Simulation summary

cubic CeY$_3$N$_4$ [#221] / DFT (r2SCAN) / bulk modulus 152 GPa
trigonal PbHf$_6$Ta$_2$Sb$_4$S$_{24}$ [#162] / DFT (r2SCAN) / bulk modulus 25 GPa
tetragonal Mn$_2$Co$_2$NiRhSn$_2$ [#115] / DFT (r2SCAN) / bulk modulus 168 GPa
Li2Sc2Hf2N5 [P-3m1] / DFT (r2SCAN) / bulk modulus 182 GPa
MnRh2Ir2Ga3 [F-43m] / DFT (r2SCAN) / bulk modulus 224 GPa
orthorhombic Na$_3$CuO$_2$ [#72] / DFT (r2SCAN) / bulk modulus 57 GPa
CsRb5BaBi4Zr4O18 [P2/m] / DFT (r2SCAN) / bulk modulus 55 GPa
tetragonal CsGaTe$_2$ [#140] / DFT (r2SCAN) / bulk modulus 18 GPa
tetragonal ZrAl$_2$Ge [#139] / DFT (r2SCAN) / bulk modulus 106 GPa
orthorhombic ordered BeZr$_{0.5}$Ti$_{0.5}$Te [#38] / r²SCAN+rVV10 / bulk modulus 50 GPa
orthorhombic Ge$_2$BrF$_3$ [#19] / r²SCAN+rVV10 / bulk modulus 11 GPa
orthorhombic Ba$_3$AgS$_2$ [#63] / r²SCAN+rVV10 / bulk modulus 37 GPa
triclinic Ti$_7$C$_6$ [#2] / DFT (r2SCAN) / bulk modulus 220 GPa
monoclinic ordered Zn$_2$In$_{0.5}$Al$_{0.5}$AsSe$_2$ [#5] / DFT (r2SCAN) / bulk modulus 63 GPa
tetragonal Co$_2$AlTe [#139] / DFT (r2SCAN) / bulk modulus 45 GPa
hexagonal Ti$_3$C$_2$Sb [#194] / DFT (r2SCAN) / bulk modulus 170 GPa